## Hf1 Ni1 P1 Zr1(010) surface (space group P21/m), slab thickness = 3.6 Å
DFT-PBE results
E_vac − E_F: 3.58 eV

## Ge1 Si1 (space group R-3m), neutral Ge-site vacancy (VGe), 52 atoms per supercell
hybrid DFT (HSE06) results
net μ_spin per cell: 0.002 Bohr magnetons
largest single-site spin moment (m_max): 0.000 Bohr magnetons

## Al3 As1 Sb2 (space group P3m1), Si dopant on a Sb site (SiSb) (site 4 of 4), x_Si = 6.25%
DFT-PBEsol results
remark: doubtful
net μ_spin per cell: 0.292 Bohr magnetons
largest single-site spin moment (m_max): 0.013 Bohr magnetons

## Li1 Na1 Nb2 O6 (space group R3m)
DFT-PBEsol results
mean atomic volume: 12.3 Å³/atom